Simulation summary

* c-CH2CH2CH2CHCH2CH2CHCH/Ir(100): rev-vdW-DF2 shortest C–Ir bond length between adsorbate and surface 2.14 Å, shortest H–Ir bond length between adsorbate and surface 1.91 Å, longest intra-adsorbate C-C bond length 1.53 Å, length of the C–H bond in the adsorbed state 1.15 Å